Calculated properties

A Zn atom (bonded to 4 O and 1 H; to 4 O without the defect; 2.05 Å from the defect) at interstitial H (charge -1; as H on metal; nearest metals Ga at 1.6 Å, Zn at 2.1 Å, Ga at 3.2 Å, Zn at 3.4 Å and In at 3.7 Å) in underdense amorphous InGaZnO4 of density 4.75 g/cm³ was studied in r2SCAN (remark: not checked against measurements; a learned potential made the glass; usually not the lowest form at this charge; without the cell's charged background, about 0.2 eV higher per unit of positive charge; with the core hole its sign may differ), where its initial-state chemical shift of the Zn 1s binding energy from its mean in the defect-free film equals -0.58 eV and its ΔE_B(Zn 1s, initial state) with respect to the same site in the defect-free cell equals -0.02 eV.